When W₅Nb₂ in R3̄m (under biaxial strain of -1% in the (112̄0) plane) is calculated with r2SCAN, the lattice constant c is 19.28 Å, the density is 16.11 g/cm³, the mean distance to the nearest neighbour is 2.718 Å, the shortest distance from Nb to its first shell of neighbours is 2.746 Å, the longest distance from Nb to its first shell of neighbours is 2.797 Å and the strain normal to the (11-20) plane is 0.936 %. When ZnV₈ in I4/mmm (-0.5% uniaxial deformation along [100]) is calculated with r2SCAN, the lattice constant c is 3.085 Å, the density is 6.519 g/cm³, the mean distance to the nearest neighbour is 2.560 Å, the shortest distance from Zn to its first shell of neighbours is 2.631 Å, the longest distance from Zn to its first shell of neighbours is 3.085 Å and the mean transverse strain is 0.268 %. We ran HSE06 on chalcopyrite ZnGeAs₂ (under biaxial strain of +2% in the (100) plane) and found that its lattice constant c is 11.43 Å, its density is 5.149 g/cm³, its mean distance to the nearest neighbour is 2.463 Å, its shortest distance from As to its first shell of neighbours is 2.454 Å, its longest distance from As to its first shell of neighbours is 2.486 Å and its strain normal to the (100) plane is -1.787 %. In the lab, unstrained ZnGeAs2 (chalcopyrite, I-42d) shows a = 5.67, c = 11.14 Å and a density of 5.32 g/cm³. We ran r2SCAN on Al₅NiMn₄ in P4/mmm (under biaxial strain of +1% in the (100) plane) and found that its lattice constant c is 17.64 Å, its density is 5.165 g/cm³, its mean distance to the nearest neighbour is 2.604 Å, its shortest distance from Al to its first shell of neighbours is 2.486 Å, its longest distance from Al to its first shell of neighbours is 2.764 Å and its strain normal to the (100) plane is -0.400 %. We ran r2SCAN on TaMoTiO₆ in P3̄1c (+3% uniaxial deformation along [112̄0]) and found that its lattice constant c is 8.794 Å, its density is 6.832 g/cm³, its mean distance to the nearest neighbour is 1.994 Å, its shortest distance from Ta to its first shell of neighbours is 1.987 Å, its longest distance from Ta to its first shell of neighbours is 2.007 Å and its mean transverse strain is -1.059 %. When Nb₂C in P3̄m1 (under biaxial strain of +0.75% in the (101̄0) plane) is calculated with r2SCAN, the lattice constant c is 5.019 Å, the density is 7.683 g/cm³, the mean distance to the nearest neighbour is 2.193 Å, the shortest distance from C to its first shell of neighbours is 2.193 Å, the longest distance from C to its first shell of neighbours is 2.207 Å and the strain normal to the (10-10) plane is -0.543 %. In the lab, unstrained Nb2C (Mo2C type, P-3m1) shows a = 3.122, c = 4.964 Å and a density of 7.85 g/cm³ (x-ray). We ran HSE06 on Bi₄Pt₄Ti₃ in I4̄2m (under biaxial strain of -1% in the (100) plane) and found that its lattice constant c is 12.23 Å, its density is 11.90 g/cm³, its mean distance to the nearest neighbour is 2.655 Å, its shortest distance from Pt to its first shell of neighbours is 2.588 Å, its longest distance from Pt to its first shell of neighbours is 2.767 Å and its strain normal to the (100) plane is 1.234 %.